Computed values

At the SOGGA level, Pb4CdSTe4 in R3m shows a volume per atom of 29.9 A^3/atom.